At the PBEsol+SOC level, ordered TiP0.5Sb0.5 [No. 194] shows a density of states within about 0.4 eV of the Fermi level of 0.466 states/eV per atom.